First-principles data

According to r2SCAN, a TaAlSi(131) slab (Cmcm, #63) has a workfunction of 4.43 eV.
According to r2SCAN, a LaPt(112) slab (Cmcm, #63) has a workfunction of 2.95 eV.
According to r2SCAN, a Hf2CN(001) slab (I4_1/amd, #141) has a workfunction of 2.74 eV.
According to r2SCAN, a Mg5HgSi(100) slab (P4/mmm, #123) has a workfunction of 3.34 eV.
According to r2SCAN, the (112) surface of Os2TiAl (P4/mmm) has a workfunction of 4.54 eV.
According to r2SCAN, the (10-1) surface of TiV2C3 (C2/m) has a workfunction of 4.03 eV.
According to PBEsol, the (10-14) surface of TiWC2 (R-3m) has a workfunction of 4.51 eV.
According to r2SCAN+rVV10, a Ti6PbTe(201) slab (Pm-3, #200) has a workfunction of 3.95 eV.
According to r2SCAN, a Zr3O2(11-23) slab (R-3c, #167) has a workfunction of 3.40 eV.
At the r2SCAN level, a Sc2ReTc3(11-20) slab (P6_3/mmc, #194) shows a workfunction of 4.16 eV.
At the r2SCAN level, the (001) surface of BaMn2Ge2 (I4/mmm) shows a workfunction of 1.60 eV.
At the r2SCAN level, a NaSr2Ta3O9(0001) slab (P-3c1, #165) shows a workfunction of 2.17 eV.